Simulation summary

With r²SCAN+rVV10//rev-vdW-DF2, we obtain for AlH2(dmap) adsorbed on Cu(111) (dmap: 1-dimethylamino-2-propoxide) (remark: the same calculation in rev-vdW-DF2 missed its lab check; some starts fell apart, so it may be short-lived) an adsorption energy ΔE_ads (exothermic negative) of -2.13 eV and a formation energy relative to Al(s), CH4(g), H2O(g), NH3(g) and H2(g) of 2.17 eV.